DFT results

When a (001) slab of VPt3 (No. 11) (8.9 Å thick film) is calculated with r²SCAN (remark: doubtful), the mean NN distance is 2.642 Å, the slab thickness between the outermost nuclei is 6.792 Å and the separation of the closest pair of atoms is 2.612 Å.

When a (10-10)-oriented slab of Sc3Ir2In3 (thickness t ≈ 13 Å (ordered-cell indices), Hf substitution at the outermost Sc sites) is calculated with GGA-PBEsol, the mean NN distance is 2.719 Å, the out-of-plane distance between the outermost atoms is 11.42 Å and the distance from a substituted site to the nearest host atom in the film is 2.544 Å.

When the (010) surface of GaAlAsSb (Pmm2) (18.8 Å film) is calculated with HSE, the mean NN distance is 2.530 Å, the slab thickness between the outermost nuclei is 17.55 Å and the separation of the closest pair of atoms is 2.426 Å.

When a (11-20) slab of NaLiBe2As2 (No. 164) (9.5 Å thick film) is calculated with HSE, the mean NN distance is 2.402 Å, the slab thickness between the outermost nuclei is 7.723 Å and the separation of the closest pair of atoms is 2.176 Å.

We ran r²SCAN on a (100) slab of ScPd5Ag2 (No. 139) (9.9 Å thick film) and found that its mean NN distance is 2.746 Å, its slab thickness between the outermost nuclei is 8.174 Å and its separation of the closest pair of atoms is 2.676 Å.

When a (11-20) slab of TlMnSbI6 (No. 149) (7.5 Å thick film) is calculated with HSE, the mean NN distance is 2.809 Å, the slab thickness between the outermost nuclei is 6.923 Å and the separation of the closest pair of atoms is 2.657 Å.

When a nanosheet of GeSe (No. 166) (number of layers: 2) is calculated with r2SCAN+rVV10, the mean NN distance is 2.544 Å, the out-of-plane distance between the outermost atoms is 4.615 Å and the mean interlayer distance is 3.275 Å.

We ran GGA-PBEsol on a (100) slab of MnIr2Co (No. 119) (5.5 Å thick film) (remark: doubtful) and found that its mean NN distance is 2.532 Å, its slab thickness between the outermost nuclei is 3.752 Å and its separation of the closest pair of atoms is 2.465 Å.

We ran r²SCAN on a (110) slab of Ni3In4 (No. 12) (3.9 Å thick film) and found that its mean NN distance is 2.435 Å, its slab thickness between the outermost nuclei is 4.130 Å and its separation of the closest pair of atoms is 2.364 Å.

When a (100) slab of PtZn3 (No. 59) (6.5 Å thick film) is calculated with r²SCAN, the mean NN distance is 2.612 Å, the slab thickness between the outermost nuclei is 4.601 Å and the separation of the closest pair of atoms is 2.573 Å.

When the (100) surface of Cd3Zn3S4Se2 (C2) (6.0 Å film) is calculated with HSE, the mean NN distance is 2.366 Å, the slab thickness between the outermost nuclei is 4.592 Å and the separation of the closest pair of atoms is 2.276 Å.

We ran GGA-PBEsol on a (101) slab of Fe5Co3Pd2 (No. 123) (10.8 Å thick film) and found that its mean NN distance is 2.420 Å, its slab thickness between the outermost nuclei is 10.44 Å and its separation of the closest pair of atoms is 2.320 Å.

When a (001) slab of β-Mn-type Pd3Ag2S (7.2 Å thick film) is calculated with r²SCAN, the mean NN distance is 2.441 Å, the slab thickness between the outermost nuclei is 5.919 Å and the separation of the closest pair of atoms is 2.254 Å.

When a (100) slab of CuIn2AsTe2 (No. 119) (4.4 Å thick film) is calculated with r²SCAN, the mean NN distance is 2.568 Å, the slab thickness between the outermost nuclei is 4.414 Å and the separation of the closest pair of atoms is 2.538 Å.

We ran GGA-PBEsol on a (110) slab of Heusler SmCu2In (7.1 Å thick film) (remark: not the ground state) and found that its mean NN distance is 2.757 Å, its slab thickness between the outermost nuclei is 5.158 Å and its separation of the closest pair of atoms is 2.715 Å.

When a (11-20) slab of MgTi2C (No. 160) (6.1 Å thick film) is calculated with r²SCAN, the mean NN distance is 2.260 Å, the slab thickness between the outermost nuclei is 4.508 Å and the separation of the closest pair of atoms is 1.954 Å.

When a (100) slab of LaScP (No. 139) (6.3 Å thick film) is calculated with r²SCAN, the mean NN distance is 2.867 Å, the slab thickness between the outermost nuclei is 4.779 Å and the separation of the closest pair of atoms is 2.680 Å.

We ran GGA-PBEsol on a (001)-oriented slab of Ag4Cu5 (thickness ≈ 12 Å, indexed as {531} in the underlying cubic cell, Pt substituted for the outermost Ag) and found that its mean NN distance is 2.513 Å, its out-of-plane distance between the outermost atoms is 10.14 Å and its distance from a substituted site to the nearest host atom in the film is 2.437 Å.

We ran GGA-PBEsol on a (110) slab of ScFeIrRh (No. 216) (8.7 Å thick film) and found that its mean NN distance is 2.588 Å, its slab thickness between the outermost nuclei is 7.037 Å and its separation of the closest pair of atoms is 2.539 Å.

We ran r²SCAN on a (110) slab of IrRhAl2 (No. 225) (6.3 Å thick film) and found that its mean NN distance is 2.548 Å, its slab thickness between the outermost nuclei is 4.313 Å and its separation of the closest pair of atoms is 2.510 Å.

We ran r²SCAN on a (110) slab of chalcopyrite CuGaSe2 (No. 122) (7.9 Å thick film) and found that its mean NN distance is 2.361 Å, its slab thickness between the outermost nuclei is 6.675 Å and its separation of the closest pair of atoms is 2.308 Å.

We ran r²SCAN on a (001) slab of HfCo4Ge6 (No. 121) (4.3 Å thick film) and found that its mean NN distance is 2.385 Å, its slab thickness between the outermost nuclei is 3.651 Å and its separation of the closest pair of atoms is 2.315 Å.

When a (101)-oriented slab of Ti2WSi2 (thickness t ≈ 11 Å (ordered-cell indices), Hf substitution at the outermost Ti sites) is calculated with GGA-PBEsol, the mean NN distance is 2.467 Å, the out-of-plane distance between the outermost atoms is 10.02 Å and the distance from a substituted site to the nearest host atom in the film is 2.544 Å.

We ran r²SCAN on the (110) surface of ZrTiFe2 (P4/mmm) (8.5 Å film) and found that its mean NN distance is 2.488 Å, its slab thickness between the outermost nuclei is 6.864 Å and its separation of the closest pair of atoms is 2.417 Å.